DFT results

Zr$_{5}$SbAs$_{2}$ in I4/mcm
functional: DFT-r2SCAN
resistivity times mean free path along worst axis: 43.1 ×10⁻¹⁶ Ω m²

BaLa4Se5 in C2/m
functional: r2SCAN+rVV10
resistivity times mean free path along worst axis: 25.6 ×10⁻¹⁶ Ω m²

LaTh$_{3}$As$_{4}$ in Cmmm
functional: r2SCAN+rVV10
resistivity times mean free path along worst axis: 16.5 ×10⁻¹⁶ Ω m²

Y$_{2}$NiPtC in P4/mmm
functional: DFT-r2SCAN
resistivity times mean free path along worst axis: 21.5 ×10⁻¹⁶ Ω m²

Mn$_{3}$Co$_{5}$ in Cmmm
functional: DFT-r2SCAN
resistivity times mean free path along worst axis: 15.5 ×10⁻¹⁶ Ω m²
spin polarisation of current: 87 %

NiAu$_{6}$Zn$_{5}$ in Immm
functional: DFT-r2SCAN
resistivity times mean free path along worst axis: 10.9 ×10⁻¹⁶ Ω m²

BaNi$_{2}$N$_{4}$ in Cmmm
functional: DFT-r2SCAN
resistivity times mean free path along worst axis: 226 ×10⁻¹⁶ Ω m²

BaSc$_{2}$Sb$_{2}$ in I4/mmm
functional: r2SCAN+rVV10
resistivity times mean free path along worst axis: 33.9 ×10⁻¹⁶ Ω m²
spin polarisation of current: 69 %

Sc5Sb4Te in Immm
functional: r2SCAN+rVV10
resistivity times mean free path along worst axis: 38.2 ×10⁻¹⁶ Ω m²

La4CuAl in P21/m
functional: DFT-r2SCAN
resistivity times mean free path along worst axis: 27.9 ×10⁻¹⁶ Ω m²

La$_{8}$CoRh$_{2}$Ir in P2/m
functional: DFT-r2SCAN
resistivity times mean free path along worst axis: 27.1 ×10⁻¹⁶ Ω m²

Sc$_{5}$HfNi$_{6}$ in Immm
functional: DFT-r2SCAN
resistivity times mean free path along worst axis: 9.93 ×10⁻¹⁶ Ω m²

Sr$_{2}$Zn$_{3}$Ga$_{2}$ in C2/m
functional: DFT-r2SCAN
resistivity times mean free path along worst axis: 34.6 ×10⁻¹⁶ Ω m²

Ca2Rh3PtAs4 in P-4m2
functional: DFT-r2SCAN
resistivity times mean free path along worst axis: 55.6 ×10⁻¹⁶ Ω m²
spin polarisation of current: 17 %

MgMoPd$_{6}$ in P4/mmm
functional: DFT-r2SCAN
resistivity times mean free path along worst axis: 214 ×10⁻¹⁶ Ω m²

Ba$_{2}$Ag$_{5}$Zn$_{5}$ in Pmmm
functional: DFT-r2SCAN
resistivity times mean free path along worst axis: 22.0 ×10⁻¹⁶ Ω m²

LaAlSi in I4$_{1}$md
functional: DFT-r2SCAN
resistivity times mean free path along worst axis: 128 ×10⁻¹⁶ Ω m²

Y$_{4}$CuTe$_{2}$Se in P2/m
functional: r2SCAN+rVV10
resistivity times mean free path along worst axis: 38.5 ×10⁻¹⁶ Ω m²

BaCo$_{2}$Ge$_{2}$ in I4/mmm
functional: DFT-r2SCAN
resistivity times mean free path along worst axis: 46.2 ×10⁻¹⁶ Ω m²

CrMn$_{2}$SnN in P4/mmm
functional: DFT-r2SCAN
resistivity times mean free path along worst axis: 62.5 ×10⁻¹⁶ Ω m²

Pd$_{4}$In in C2/m
functional: DFT-r2SCAN
resistivity times mean free path along worst axis: 19.2 ×10⁻¹⁶ Ω m²

Ba$_{4}$O$_{3}$ in R$\bar{3}$m
functional: r2SCAN+rVV10
resistivity times mean free path along worst axis: 64.0 ×10⁻¹⁶ Ω m²

Mg3RhIr2Sn3 in P-62m
functional: DFT-r2SCAN
resistivity times mean free path along worst axis: 16.5 ×10⁻¹⁶ Ω m²

PaCo$_{2}$SiC in Cmcm
functional: DFT-r2SCAN
resistivity times mean free path along worst axis: 31.2 ×10⁻¹⁶ Ω m²

Ta$_{4}$AuZnC$_{2}$ in P$\bar{6}$m2
functional: DFT-r2SCAN
resistivity times mean free path along worst axis: 17.2 ×10⁻¹⁶ Ω m²

TiFe$_{6}$Al in P4/mmm
functional: DFT-r2SCAN
resistivity times mean free path along worst axis: 24.4 ×10⁻¹⁶ Ω m²
spin polarisation of current: 21 %

SrCu$_{2}$GaF$_{8}$ in P$\bar{1}$
functional: r2SCAN+U
resistivity times mean free path along worst axis: 495 ×10⁻¹⁶ Ω m²
spin polarisation of current: -100 %

KMn$_{8}$O$_{16}$ in P$\bar{1}$
functional: r2SCAN+U
resistivity times mean free path along worst axis: 613 ×10⁻¹⁶ Ω m²
spin polarisation of current: 100 %

Y2MgRh4Sn3 in P-4m2
functional: DFT-r2SCAN
resistivity times mean free path along worst axis: 19.9 ×10⁻¹⁶ Ω m²

Y$_{3}$AlTe in C2/m
functional: r2SCAN+rVV10
resistivity times mean free path along worst axis: 124 ×10⁻¹⁶ Ω m²

MgBi$_{2}$ in C2/m
functional: r2SCAN+rVV10
resistivity times mean free path along worst axis: 44.7 ×10⁻¹⁶ Ω m²

Ca2Ni3PtSi4 in P-4m2
functional: DFT-r2SCAN
resistivity times mean free path along worst axis: 50.6 ×10⁻¹⁶ Ω m²